First-principles data

- Ge3Si5 in Pmm2, +2% biaxial strain in the (001) plane: PET-OMat-S (machine-learned potential) (remark: without LO-TO splitting) highest zone-center phonon frequency 466 cm-1
- MoSeTe, sheet, -1.5% uniaxial strain along a shortest lattice vector: PET-OMAD-S (machine-learned potential) (remark: without LO-TO splitting) highest zone-center phonon frequency 326 cm-1